First-principles data

When C$_{N}$ (next to 3 Al and 1 Ga) in In$_{2}$Ga$_{3}$Al$_{2}$N$_{7}$ (No. 8) (1 in 21) is calculated with r2SCAN+D3(BJ)-ATM, the net spin magnetic moment per cell is 1 μB and the largest local magnetic moment (spin contribution) is 0.445 μB.
When Ca$_{Ti}$ in L12 TiCo$_{3}$ (1 in 8) is calculated with r²SCAN (remark: doubtful), the DOS within ~0.4 eV of E$_{F}$ is 0.737 states/eV per atom, the spin polarization near the Fermi level is -87.72 %, the net spin magnetic moment per cell is 24.02 μB and the largest local magnetic moment (spin contribution) is 1.391 μB.
We ran SOGGA on MgCdZn$_{2}$Se$_{2}$S$_{2}$ (No. 8) (remark: doubtful: it includes the strain energy of another functional's geometry) and found that its heat of formation is -0.8 eV atom⁻¹.
When a SrSbS$_{2}$I(110) slab (No. 11) (12.6 Å film) is calculated with PBEsol (remark: doubtful: the cells may differ in a second way, such as a distortion that only some of them made, so their differences needn't come from the stated change), the computed electronic band gap is 1.8 eV.
When LaLuAl$_{2}$O$_{6}$ (No. 123) is calculated with r²SCAN, the volume per atom is 10 Å^3/atom.
When O$_{i}^{0}$ in Ba$_{2}$CuN$_{2}$ (No. 139) (25-atom cell) is calculated with r²SCAN, the maximum change in position of a host atom is 0.649 angstrom.
When chalcopyrite AISe (No. 122) is calculated with vdW-DF2, the computed electronic gap between occupied and empty levels is 0.054 eV.
We ran r²SCAN on SrCa$_{5}$Ga$_{4}$P$_{8}$ (No. 5) and found that its heat of formation is -1.0 eV atom⁻¹.
When the (100) surface of Sc2Si3 (Fdd2) (9.0 Å film) is calculated with LDA (remark: doubtful: it includes the strain energy of another functional's geometry), the surface energy σ is 1.4 J m-2.
When a neutral O-site vacancy (V_{O}) (site 8 of 10) in Li6CuB4O10 (P1, triclinic) (supercell of 42 atoms) is calculated with r2SCAN0, the computed electronic gap between occupied and empty levels is 4.911 eV, the net spin magnetic moment per cell is 2 μB and the largest local magnetic moment (spin contribution) is 0.756 μB.
When a Fe$_{8}$Sn(100) slab (No. 139) (11.3 Å film) is calculated with PBEsol (remark: doubtful), the DOS within ~0.2 eV of E$_{F}$ is 1.014 states/eV per atom, the spin polarization near the Fermi level is 2.24 % and the largest local magnetic moment (spin contribution) is 2.878 μB.
We ran r2SCAN+SOC on v$_{Ca}^{0}$ (next to 12 Al and 4 Ca) in ordered Ba$_{0.25}$Ca$_{0.75}$Al$_{2}$ (No. 156) (36-atom cell) and found that its DOS within ~0.4 eV of E$_{F}$ is 0.465 states/eV per atom.
We ran HISS+SOC on a sheet of HfZrS4 (C2/c) (1 layer) and found that its ionization potential (IP) is 7.4 eV.
We ran mBEEF on CoNi$_{4}$ (No. 87) and found that its computed electronic band gap is 0.0 eV.
We ran HSE06+D3 on WMo$_{2}$S$_{4}$Te$_{2}$ (No. 8) and found that its cell length a is 13.43 angstrom, its b-axis lattice constant is 3.250 angstrom, its unit-cell edge length c is 10.13 angstrom, its density is 6.943 g cm⁻³, its average distance from each atom to its closest neighbor is 2.448 angstrom and its β (conventional cell) is 124.8 degrees.
We ran CAM-B3LYP on barium zirconium oxide (No. 140) (remark: doubtful) and found that its computed largest energy gap near the Fermi level is 7.905 eV and its computed electronic gap between occupied and empty levels is 7.905 eV. When BaZrO3 (cubic perovskite, Pm-3m) is measured, the band gap is 5.3 eV.
We ran HSE06 on Cd$_{3}$HgS$_{2}$Te$_{2}$ (No. 156) and found that its computed lowest direct band-gap energy E$_{dir}$ is 0.512 eV and its hole effective mass m$_{h}$* harmonically averaged over directions is 0.209 m₀.
When In$_{Pd}$ (site 4 of 4) in Y$_{2}$ZrPd$_{9}$ (No. 123) (1 in 18) is calculated with v2-sregTM, the DOS within ~0.4 eV of E$_{F}$ is 0.201 states/eV per atom.
When the (010) surface of K3LaF6 (C2/m) (13.3 Å film) is calculated with SevenNet-l3i5 (machine-learned potential), the surface energy σ is 0.3 J m-2.
We ran r²SCAN on Ge$_{Si}^{0}$ (site 4 of 7) in GeSi$_{13}$ (No. 1) (42-atom cell, Ge-rich) and found that its energy of formation is 0.0 eV.
When CaRuCoSi$_{2}$ (No. 119) is calculated with PBEsol (remark: without LO-TO splitting), the ω$_{max}$(Γ) is 437 cm-1.
When Sb$_{Bi}$ (site 1 of 2) in a sheet of SnGeBi$_{4}$Te$_{8}$ (25% Sb) is calculated with HSE06, the computed largest energy gap near the Fermi level is 1.005 eV and the computed electronic gap between occupied and empty levels is 1.005 eV.
We ran HISS on a SrPt$_{2}$ZnGe(100) slab (No. 119) (10.8 Å film) and found that its computed electronic band gap is 0.0 eV.
We ran PET-OMat-S (machine-learned potential) on LaY$_{2}$Mn$_{4}$Sn$_{4}$ (No. 71) and found that its B$_{0}$ is 60 GPa.
We ran LDA on the (001) surface of V11Co (Immm) (18.4 Å film) and found that its DOS within ~0.2 eV of E$_{F}$ is 1.323 states/eV per atom.
We ran r²SCAN on Co$_{4}$Ni$_{5}$ (No. 139) and found that its volume per atom is 11 Å^3/atom.
We ran HSE06 on S$_{Sn}^{0}$ in TiSnS$_{4}$ (No. 17) (24-atom cell, from the pure elements) (remark: doubtful: it includes the strain energy of another functional's geometry) and found that its energy of formation is 2.1 eV.
We ran HISS on ordered PbS$_{0.75}$Se$_{0.25}$ (No. 42) and found that its computed largest energy gap near the Fermi level is 0.930 eV and its computed electronic gap between occupied and empty levels is 0.930 eV.
We ran HSE06 on N$_{C}$ in Fe$_{2}$CoGaC (No. 10) (1 in 6) (remark: doubtful: the cell isn't fully relaxed) and found that its substitution energy E$_{sub}$ is -0.5 eV.
When Sc$_{2}$TiNbGe$_{2}$ (No. 115) is calculated with r²SCAN, the cell length a is 3.908 angstrom and the unit-cell edge length c is 7.353 angstrom.
When a Pt$_{2}$NiCu$_{3}$(110) slab (No. 12) (10.1 Å film) is calculated with vdW-DF-C09, the vacuum work function is 4.6 eV.
We ran DD-PBE0 on Ir$_{V}$ in zircon-type yttrium vanadate (16.7% Ir) and found that its computed largest energy gap near the Fermi level is 2.947 eV and its computed electronic gap between occupied and empty levels is 2.947 eV. In the lab, undoped YVO4 (I41/amd) shows a band gap of 3.7 eV (phosphor host, Eu activated).